Simulation summary

compound; space group; case; theory; remark; result
Ag2MgGeS4; I-4; -; DFT-r2SCAN; signs depend on the cell's orientation; "r41 -2.51 pm/V; r63 -2.40 pm/V; r51 0.57 pm/V; r13 0.41 pm/V"
Au5Sn; R32; Sn 3d core level, reference: white tin, in space group 141; DFT-r2SCAN; -; "core-electron binding energy (CEBE) measured from the Fermi level 485.29 eV; core-level shift 0.39 eV; initial-state component of the XPS chemical shift 0.30 eV; relaxation contribution to the binding energy shift 0.09 eV"
gamma-Cu2V2O7; -; temp. 300 K; DFT-r2SCAN; -; "κ_ph 2.9 W/mK; k_L (no isotope scattering) 2.9 W/mK; lattice thermal conductivity including grain-boundary scattering (100 nm grains) 2.3 W/mK; lattice thermal diffusivity (D_lat) 1.1 mm²/s; volumetric heat capacity at constant volume 2.53 MJ/(m³ K); heat-capacity-weighted anharmonic phonon linewidth as a percentage of frequency 3.0"
Ca5Ga6O14; Cmc21; hole carriers; r2SCAN+SOC; The holes are so heavy that they may hop rather than move in bands, which the calculation assumes; "Seebeck coefficient S at T = 300 K and doping concentration 1e+18 cm⁻³ 725 μV/K; Seebeck coefficient S at T = 300 K and doping concentration 1e+19 cm⁻³ 526 μV/K; Seebeck coefficient S at T = 300 K and doping concentration 1e+20 cm⁻³ 329 μV/K; Seebeck coefficient S at T = 300 K and doping concentration 1e+21 cm⁻³ 135 μV/K"